{"compound": "tetragonal GaZn2CuTe4", "space_group": "#121", "method": "HSE06 + spin-orbit coupling", "undoped conductivity over relaxation time (900 K) [×10¹⁸ per Ω m s]": 0.00048}
{"compound": "rhombohedral Ta4Ca3O12F2", "space_group": "#166", "system": "holes", "method": "r2SCAN + spin-orbit coupling", "highest power factor over relaxation time (300 K) [×10¹⁰ W/(m K² s)]": 19, "highest power factor over relaxation time (600 K) [×10¹⁰ W/(m K² s)]": 34, "highest power factor over relaxation time (900 K) [×10¹⁰ W/(m K² s)]": 38}